First-principles data

## AgSeS in P2/m
r²SCAN results
colour CIELAB (L*): 42
colour CIELAB (a*): 14
colour CIELAB (b*): -5
colour CIELAB (C*): 15

## SrLa3Au4 in P4/mmm
r²SCAN results
colour CIELAB (L*): 84
colour CIELAB (a*): -7
colour CIELAB (b*): 23
colour CIELAB (C*): 24

## ordered Zr0.5Ti0.5Co in Fm-3m
r²SCAN results
colour CIELAB (L*): 75
colour CIELAB (a*): 2
colour CIELAB (b*): -3
colour CIELAB (C*): 3

## Ce2PbH2 in I4/mmm
r²SCAN results
colour CIELAB (L*): 75
colour CIELAB (a*): -2
colour CIELAB (b*): -2
colour CIELAB (C*): 3

## La2RhGa10 in I4/mmm
r²SCAN results
colour CIELAB (L*): 83
colour CIELAB (a*): 0.00
colour CIELAB (b*): 2
colour CIELAB (C*): 3

## Ti2Mo in C2/m
r²SCAN results
colour CIELAB (L*): 78
colour CIELAB (a*): 2
colour CIELAB (b*): 0.00
colour CIELAB (C*): 2

## Ca2PdH6 in I4/mmm
r²SCAN results
colour CIELAB (L*): 83
colour CIELAB (a*): -10
colour CIELAB (b*): 30
colour CIELAB (C*): 31

## MgZr2C in P63/mmc
r²SCAN results
colour CIELAB (L*): 68
colour CIELAB (a*): 10
colour CIELAB (b*): -1
colour CIELAB (C*): 10

## TiSb3S8 in R-3m
r2SCAN+rVV10 results
colour CIELAB (L*): 56
colour CIELAB (a*): 0.00
colour CIELAB (b*): -4
colour CIELAB (C*): 4

## Ca3Rh4Sb4 in Immm
r²SCAN results
colour CIELAB (L*): 73
colour CIELAB (a*): -1
colour CIELAB (b*): 1
colour CIELAB (C*): 1

## BaMgPtZn2 in Imm2
r²SCAN results
colour CIELAB (L*): 83
colour CIELAB (a*): 0.00
colour CIELAB (b*): 11
colour CIELAB (C*): 11

## TmRu2Si2 in I4/mmm
r²SCAN results
colour CIELAB (L*): 74
colour CIELAB (a*): -3
colour CIELAB (b*): 7
colour CIELAB (C*): 7

## V2CoRh in P4/mmm
r²SCAN results
colour CIELAB (L*): 84
colour CIELAB (a*): 1
colour CIELAB (b*): 0.00
colour CIELAB (C*): 1

## PtAlTeO6 in P42nm
r²SCAN results
colour CIELAB (L*): 39
colour CIELAB (a*): 3
colour CIELAB (b*): -12
colour CIELAB (C*): 12

## La3Ag4Zn2 in C2/m
r²SCAN results
colour CIELAB (L*): 85
colour CIELAB (a*): 3
colour CIELAB (b*): 11
colour CIELAB (C*): 11

## ThZn4 in I4/mmm
r²SCAN results
colour CIELAB (L*): 81
colour CIELAB (a*): -1
colour CIELAB (b*): -6
colour CIELAB (C*): 6

## LaScSe2 in R3m
r²SCAN results
colour CIELAB (L*): 52
colour CIELAB (a*): 17
colour CIELAB (b*): 12
colour CIELAB (C*): 20

## Sc4SiC2S in P-6m2
r²SCAN results
colour CIELAB (L*): 73
colour CIELAB (a*): -2
colour CIELAB (b*): 8
colour CIELAB (C*): 8

## NbRhIn in P63/mmc
r²SCAN results
colour CIELAB (L*): 82
colour CIELAB (a*): 1
colour CIELAB (b*): 0.00
colour CIELAB (C*): 1

## Ni4Cu2Si7 in C2/m
r²SCAN results
colour CIELAB (L*): 75
colour CIELAB (a*): -2
colour CIELAB (b*): -1
colour CIELAB (C*): 3

## ZrBe in Cmcm
r²SCAN results
colour CIELAB (L*): 75
colour CIELAB (a*): 1
colour CIELAB (b*): 5
colour CIELAB (C*): 5

## LaMg8Cu4 in I4/mmm
r²SCAN results
colour CIELAB (L*): 87
colour CIELAB (a*): -4
colour CIELAB (b*): 8
colour CIELAB (C*): 9

## Ir2CoGa in Fm-3m
r²SCAN results
colour CIELAB (L*): 79
colour CIELAB (a*): -1
colour CIELAB (b*): 1
colour CIELAB (C*): 2

## Ta3Mo2Rh in Cmmm
r²SCAN results
colour CIELAB (L*): 84
colour CIELAB (a*): -3
colour CIELAB (b*): 5
colour CIELAB (C*): 6